First-principles data

[r2SCAN+rVV10] otherwise H-covered Si(001)-2×1, gain peak (mostly the symmetric Ge-H stretch of GeH3 bonded to Ge) in the infrared difference spectrum (after less before, reacting groups only, field normal to the surface, 20 cm-1 line width) of the step Ge2H6(g) → GeH3* + GeH3* (at neighbouring atoms of two dimers in one row (bare Ge and bare Ge)), 2.4 nm² cell (remark: not checked against measurements; this method's intensities are noisy on Si and Ge, and weak ones by twofold or more; the product may have lower forms): increase in infrared intensity per cell (equivalent single line of the same height) = 48 km/mol
[r2SCAN ΔSCF on r2SCAN+rVV10 geometries] clean a-InGaZnO4 slab, surface In atom (bonded to 5 O; 3.6 Å below the adsorbate-free surface's top heavy atom) beside reacted (3-dimethylaminopropyl)dimethylindium (split into C6H15InN (on O) and CH3 (on In)), surface concentration Γ = 0.86 nm⁻² (remark: its lab check passed, but had no case like this; one small patch, and a learned potential made the glass; its calibration, in a metal, may not carry over; other products may be lower): EB(In 3d5/2) (adsorbate-free surface E_vac = 0, calibrated to one experimental line) = 450.41 eV
[RPBE//rev-vdW-DF2] α-diniobium carbide in #62 (remark: not checked against measurements): harmonic formation free energy at 200 °C = -0.502 eV/atom, harmonic formation free energy at 300 °C = -0.497 eV/atom, harmonic formation free energy at 400 °C = -0.492 eV/atom
[RPBE ΔSCF on r2SCAN+rVV10 geometries] bare RuAl(110), Cl atom (bonded to Al and 2 Ru of the surface; one of 2 alike) of reacted NbCl5 (split into Cl3Nb (on Al and Ru) and 2 × Cl (on Al and Ru)), coverage 1.00 per nm² (remark: its lab check passed, but had no case like this; other products may be lower): Cl 2p3/2 binding energy (referenced to the Fermi level, calibrated to one measured line) = 198.86 eV